With r2SCAN on r2SCAN+rVV10 geometries, we obtain for an F atom (bonded to W; one of 5 alike) of intact adsorbed WF6 on Si₃N₄ (amorphous, 4.3 NH₂ + 4.3 NH per nm²) (surface coverage 0.86 nm⁻²) (remark: one small patch, and a learned potential made the glass; the surface is metastable, as it has a lower form; partly dissociated, with a bond stretched by over 18%) a Bader charge of F (ground state) of -0.59 e and a range of the initial-state F 1s shifts over the like atoms (highest less lowest) of 0.27 eV.
With rev-vdW-DF2//r2SCAN+rVV10, we obtain for Hf(NMe2)4 adsorbed on hydroxylated bixbyite In2O3(111), with 3.4 bridging OH per nm² (associative (non-dissociative) adsorption at 0.56 nm⁻²) (remark: not checked against measurements; at best metastable, as a reacted form is lower in r2SCAN+rVV10; a bond of the surface opens) an adsorption energy (negative if bound) of -1.60 eV.
Calculations on Bi_Cl point defect in suspended monolayer BiOCl with HSE06 (remark: such values missed their lab check) yield a transition level above valence band (+2/+1) of 2.20 eV, a transition level below conduction band (+2/+1) of 1.57 eV, a transition level relative to the vacuum level (+2/+1) of -5.98 eV, a transition level above valence band (+1/0) of 2.32 eV, a transition level below conduction band (+1/0) of 1.45 eV and a transition level relative to the vacuum level (+1/0) of -5.86 eV.
With HSE06+rVV10 on r2SCAN+rVV10 geometries, we obtain for one Au atom on a free-standing trigonal-prismatic (1H) MoTe₂ monolayer lacking one Te atom in the upper face and the Te atom directly beneath it (adsorption geometry, 61-atom sheet under periodic boundary conditions) a highest filled level relative to the vacuum (on the atom's side) of -4.99 eV and a lowest empty level relative to the vacuum (on the atom's side) of -3.81 eV.
Calculations on the aqueous cleavage of the Si-O bond of Si(OH)F2-OSi(OH)3 (a cluster model of SiO2) by water (helped by H3PO4) (3 further explicit waters, etchant at 1 mol/L, an alternative to the lowest path found, associative path) with ωB97M-V/SMD//B3LYP-D4 (remark: this method missed its lab check) yield a Gibbs energy barrier at 25 °C (largest rise from the reactants or any minimum reached first) of 61.1 kJ/mol.
Calculations on an M-phase (P21/c) ZrO₂ (111) film with 5 layers of metal ions and vacuum on both sides (each surface carrying 1 added HCl per 49 Å²) with r2SCAN on r2SCAN+rVV10 geometries (remark: not checked against measurements; sensitive to the arrangement of H) yield a magnitude of the difference between its faces' vacuum levels of 0.00 eV.
With RPBE//r2SCAN+rVV10, we obtain for the etch step *Hf + *NH2 + HBr(g) → *Hf-Br + NH3(g) (HBr turning NH2 into NH3) on aminated monoclinic HfO2(001), with 3.8 bridging NH2 and 3.8 bridging OH per nm² (1.06 nm² cell) (remark: not checked against measurements; a better way to the gas may need less; the surface is metastable, as it has a lower form) a desorption energy of the gaseous product of 0.26 eV.
Calculations on a Ga atom (bonded to 4 O at 1.80 to 1.86 Å) in amorphous indium-gallium oxide (1:2 In:Ga) (no defects, quench #2) with r2SCAN with semicore states (remark: such values missed their lab check; a learned potential made the glass) yield a quadrupole coupling C_Q of ⁷¹Ga of 19.1 MHz.
Calculations on Ca-Zr co-doped wurtzite GaN with 8.33% Ca and 8.33% Zr on the cation sites (0 GPa, Ga₄₀Ca₄Zr₄N₄₈ quasirandom supercell, single configuration) with r2SCAN+rVV10 yield a mean Bader charge of Ga of 1.65 e, a mean Bader charge of Ca of 1.46 e, a mean Bader charge of Zr of 2.31 e and a mean Bader charge of N of -1.68 e.
With ωB97M-V/SMD//B3LYP-D4 with 12 explicit outer waters plus a DLPNO-CCSD(T) correction found without them, we obtain for [Si(OH)₄](aq) + C₂H₅NO₂(aq) = [Si(C₂H₄NO₂)(OH)₃](aq) + H₂O (ligand, in any protonation state: glycinate) (remark: not checked against measurements, and ωB97M-V/SMD's mean absolute error on binding constants is 1.8 log units) a log10 of the equilibrium constant at 25 °C of -7.5.
With r2SCAN+rVV10//rev-vdW-DF2, we obtain for the dissociation step Co(CH₂CHCH₂)(CO)(ad) → Co(CO)(ad) + CH₂CHCH₂(ad) on Co/Si-terminated CoSi(100) precovered with 12.8 × 10¹⁴ Si atoms/cm² (in-plane cell area 1.17 nm²) (remark: the same calculation in rev-vdW-DF2 missed its lab check on clean surfaces' barriers; the surface itself rearranges; the layer rearranges into a higher form than its reference, and a lower one may exist; the slab's lower magnetic state isn't used) an activation barrier from the adsorbed reactant of 1.15 eV and a reverse activation barrier from the separately adsorbed products of 2.00 eV.
Calculations on AlMe2Cl adsorbed on fluorinated wurtzite ZnO(0001), with 5.6 bridging F per nm² (associative (non-dissociative) adsorption at 0.92 nm⁻²) with HSE06-D3//r2SCAN+rVV10 (remark: not checked against measurements; the slab has an unscreened polarization field; at best metastable, as a reacted form is lower in r2SCAN+rVV10; a bond of the surface opens) yield an adsorption energy (against half a free [AlMe2Cl]2 molecule) of -1.89 eV.